Computed values

crystal; system; theory; remark; result
the aqueous equilibrium [V(H2O)6]³⁺ + C5H7O2⁻ ⇌ [V(C5H7O2)(H2O)4]²⁺ + 2 H2O; ligand, in any protonation state: acetylacetonate; LC-ωPBE-D3(BJ)/SMD//B3LYP-D4 with no outer waters; "the same calculation in ωB97M-V/SMD missed its lab check; the method's mean absolute error on like measurements is 10.4 log units"; log10 of the stability constant at 25 °C 27.0
hydroxylated α-cristobalite SiO2(101) (single silanols, 4.9 OH/nm²); "C atom (in C4H10InO3; bonded to 2 H, C and In) of the adsorbed product of the step O-InEt2* + O3 → O-InEt(OOOEt)* (earlier: InEt3 binds at O-H and loses Et as C2H6), surface coverage 0.61 nm⁻²"; PBEsol ΔSCF on r²SCAN+rVV10 geometries; "its lab check passed, but had no case like this; the product may have lower forms"; C 1s binding energy (referenced to the vacuum level of the adsorbate-free surface, calibrated to one measured line) 290.07 eV
a-InGaZnO (In:Ga:Zn = 2:3:1); "Ga atom (bonded to 4 O; 3.55 Å from the defect) at an O vacancy with one H 6.0 Å away (charge -1; as H on metal; the missing O was bonded to 1 In and 2 Ga; the metals nearest to the vacant site are In at 2.0 Å, Zn at 2.3 Å, Ga at 2.5 Å, Ga at 3.0 Å and In at 3.1 Å)"; HSE06 on r²SCAN geometries; "such values missed their lab check; a learned potential made the glass; it may ionize in a larger cell; metals trap two of the electrons, and in HSE06 such forms are almost never as stable as charge +1"; ⁷¹Ga quadrupole coupling constant (C_Q) 8.8 MHz
pristine Al(111); ordered monolayer of the sulfonic acid C12H26O3S (R-SO3H → RSO3* + ½ H2, R = dodecyl), grafting density 4.84 molecules/nm², 1 per simulation cell; r²SCAN+rVV10 on rev-vdW-DF2 geometries; "this kind of calculation missed its lab check; such changes were mostly too negative; a thicker slab binds a little more weakly"; work-function modification Δϕ due to the coating -2.11 eV